Calculated properties

A sheet of PdCo2Ta4Se12 was studied in TM, where its calculated electronic gap between occupied and empty levels equals 0.000 eV.

A Cr substitutional on Zr in zircon-type ZrSiO4 (1 of 6 replaced) was studied in HSE06, where its calculated electronic gap between occupied and empty levels equals 1.541 eV, its M_tot per cell equals 2 Bohr magnetons and its max. atomic spin moment ms equals 2.195 Bohr magnetons.

A Si substitutional on As (site 3 of 4) in In2AlPAs2 in P3m1 (1 of 16 replaced) was studied in HSE06, where its calculated electronic gap between occupied and empty levels equals 0.000 eV.

An Al substitutional on Sn in Ag2ZnSnS2Te2 in Fmm2 (1 of 4 replaced) was studied in r²SCAN, where its calculated electronic gap between occupied and empty levels equals 0.000 eV.

Within HSE06+D3(BJ), CuSO3 in C2/m is found to have a calculated electronic gap between occupied and empty levels of 2.590 eV and a max. atomic spin moment ms of 0.727 Bohr magnetons.

Within LDA, Hg5O4Br2 in Ibam is found to have a calculated electronic gap between occupied and empty levels of 0.186 eV.

Within PBEsol, Pb7S3Se4 in C2/m is found to have a calculated electronic gap between occupied and empty levels of 0.171 eV.

A neutral P vacancy in ordered AlP0.5As0.5 in Pca21 (simulation box of 32 atoms) was studied in HSE06, where its calculated electronic gap between occupied and empty levels equals 0.344 eV, its M_tot per cell equals 1 Bohr magnetons and its max. atomic spin moment ms equals 0.123 Bohr magnetons.

A Cl substitutional on Te (next to 6 Bi) in SnGeBi2Te5 in R3m (1 of 20 replaced) was studied in HSE06, where its calculated electronic gap between occupied and empty levels equals 0.000 eV.

B substituting for Zn in Sr2Zn2Sb2O in P63/mmc (1 in 12) was studied in LC-ωPBE, where its calculated electronic gap between occupied and empty levels equals 0.000 eV.

A Fe substitutional on Pt in HfPtSi in Pnma (1 of 8 replaced) was studied in HSE06 (remark: doubtful: the moment doesn't fit the electron count, so bands are partly filled on this k-mesh), where its calculated electronic gap between occupied and empty levels equals 0.000 eV, its M_tot per cell equals 2.5 Bohr magnetons and its max. atomic spin moment ms equals 2.779 Bohr magnetons.

A neutral Ga vacancy (site 3 of 6) in InGa6As6Sb in Cm (42-atom cell) was studied in LDA, where its calculated electronic gap between occupied and empty levels equals 0.000 eV.

Within HSE06, a neutral Mo-on-Te antisite in Mo2SSe2Te in R3m (24-atom cell) is found to have a calculated electronic gap between occupied and empty levels of 0.000 eV, a M_tot per cell of 2 Bohr magnetons and a max. atomic spin moment ms of 1.999 Bohr magnetons.

A neutral In interstitial in In5GaAs3Sb3 in P3m1 (simulation box of 36 atoms) was studied in HSE06, where its calculated electronic gap between occupied and empty levels equals 0.000 eV.

stannite Cu2ZnGeSe4 in I-42m was studied in HISS, where its calculated electronic gap between occupied and empty levels equals 1.237 eV.

Co substituting for Ta in Zn3Ta2O8 in C2/c (1 in 4) was studied in HSE06, where its calculated electronic gap between occupied and empty levels equals 2.098 eV, its M_tot per cell equals 2 Bohr magnetons and its max. atomic spin moment ms equals 0.977 Bohr magnetons.

A P substitutional on Sn in cubic antiperovskite Ba3SnO (1 of 7 replaced) was studied in HSE06, where its calculated electronic gap between occupied and empty levels equals 0.000 eV.

Within PBEsol+D3(BJ), ordered AlP0.8Sb0.2 in R3m is found to have a calculated electronic gap between occupied and empty levels of 0.000 eV.

A neutral Mn vacancy in NaMnO4 (sodium permanganate) in P21/c (simulation box of 24 atoms) was studied in HISS, where its calculated electronic gap between occupied and empty levels equals 1.184 eV, its M_tot per cell equals 5 Bohr magnetons and its max. atomic spin moment ms equals 0.845 Bohr magnetons.

ZrRh3B in Pm-3m was studied in r²SCAN+D3(BJ), where its calculated electronic gap between occupied and empty levels equals 0.000 eV.

Within WC, a neutral Si vacancy (site 6 of 8) in Si8Ge3Sn5 in P1 (32-atom cell) is found to have a calculated electronic gap between occupied and empty levels of 0.000 eV.

A neutral Se-on-In antisite (site 1 of 3) in a sheet of In7GaSe8 (32-atom cell) was studied in HSE06, where its calculated electronic gap between occupied and empty levels equals 1.215 eV, its M_tot per cell equals 1 Bohr magnetons and its max. atomic spin moment ms equals 0.392 Bohr magnetons.

A neutral As vacancy (next to 3 Mo) in ordered W0.5Mo0.5AsBr in P3m1 (simulation box of 24 atoms) was studied in HSE06+D3(BJ) (remark: doubtful: the moment doesn't fit the electron count, so bands are partly filled on this k-mesh), where its calculated electronic gap between occupied and empty levels equals 0.000 eV, its M_tot per cell equals 1.5 Bohr magnetons and its max. atomic spin moment ms equals 0.569 Bohr magnetons.

A neutral As vacancy (next to 3 Al and 1 Ga) in GaAl5As6 in P2 (simulation box of 24 atoms) was studied in PBEsol (remark: doubtful: it relaxed to a cell whose proportions differ from the given one's by over 8%), where its calculated electronic gap between occupied and empty levels equals 0.000 eV.

Within GW (G₀W₀@r²SCAN), Mo substituting for Zr in monoclinic ZrO2 in P21/c (1 in 8) is found to have a calculated electronic gap between occupied and empty levels of 2.804 eV.

Within PBEsol, a neutral As vacancy (site 2 of 2) in Ga5N2PAs2 in Cm (simulation box of 30 atoms) (remark: doubtful: the moment doesn't fit the electron count, so bands are partly filled on this k-mesh) is found to have a calculated electronic gap between occupied and empty levels of 0.000 eV.

Within TPSS, Pd substituting for Se (site 1 of 2) in gamma-InSe in R3m (25% Pd) is found to have a calculated electronic gap between occupied and empty levels of 0.000 eV.

Bi substituting for Zn (6-fold site) in Zn2TiO4 in P4322 (1 in 8) was studied in DSH, where its calculated electronic gap between occupied and empty levels equals 2.259 eV, its M_tot per cell equals 1 Bohr magnetons and its max. atomic spin moment ms equals 0.729 Bohr magnetons.

Within PBEsol, a neutral Si vacancy (site 5 of 7) in Sn5Si7 in Pmm2 (simulation box of 24 atoms) is found to have a calculated electronic gap between occupied and empty levels of 0.000 eV.

Within SCAN+rVV10, a B substitutional on N in AgNCO in R-3 (1 of 12 replaced) is found to have a calculated electronic gap between occupied and empty levels of 0.985 eV.

Within r²SCAN+D4, CsGaBiH in P3m1 is found to have a calculated electronic gap between occupied and empty levels of 0.105 eV.

Within HSE06, a neutral P vacancy in ordered CsMg0.5Cd0.5P in P-4m2 (simulation box of 24 atoms) is found to have a calculated electronic gap between occupied and empty levels of 0.000 eV.